Computed values

Q: What does r2SCAN give for F trapped at a vacancy of C in Ta2C (space group P-3m1) (F next to 6 Ta)?
A: The shortest F-Ta interatomic distance is 2.34 Å and the off-center displacement of F from the vacancy at the nearest ideal C site is 0.00 Å.